Computed values

Crystal; System; Method; Remark; Isotropic hyperfine parameter a for ¹¹B [MHz]; Dipolar hyperfine coupling T of ¹¹B (A∥ = a_iso + 2T) [MHz]
c-boron nitride; boron-site vacancy, charge -1, spin 1, about Cs symmetry, nucleus: B with 4 N at 1.51 to 1.60 Å, 3.04 Å from the atom with the most spin, mean of 2 alike; r2SCAN on HSE06 geometries; in a test radical the isotropic part was over 25% off the all-electron value; -4.91; 0.96